DFT results

2H-WS2, Bi_W
functional: DD-RSH-CAM
remark: a charge may not be stable; this method missed its lab check
lowest thermodynamically stable charge state: -2 e

gas-phase dissociative ionization e⁻ + Ti(CH2SiMe3)Cl3 → Ti(CH2SiMe3)Cl2 + Cl⁺ + 2 e⁻
functional: PBE0-D3(BJ)//ωB97X-D3(BJ)
remark: not checked against measurements
0 K thermochemical threshold energy: 17.16 eV